Within MACE-MPA-0 (machine-learned potential), Fe$_4$Co$_3$ (space group I4/mmm) is found to have a V/N of 11.7 Å3/atom. Within rVV10, C$_7$H$_8$O$_2$Te (space group P$\bar{1}$) (at 1 GPa) is found to have a CBM effective mass of 1.94 m_e.